First-principles data

- ZnMgS<sub>2</sub> in #115: r²SCAN+rVV10 net magnetic moment μ 0.00 Bohr magnetons per atom
- Pb<sub>7</sub>SCl<sub>12</sub> in #148: r²SCAN+rVV10 net magnetic moment μ 0.00 Bohr magnetons per atom
- InCo<sub>4</sub>CuSe<sub>8</sub> in #216: DFT (r2SCAN) net magnetic moment μ 0.00 Bohr magnetons per atom
- Bi<sub>4</sub>Ba<sub>10</sub>O<sub>3</sub> in #139: DFT (r2SCAN) net magnetic moment μ 0.00 Bohr magnetons per atom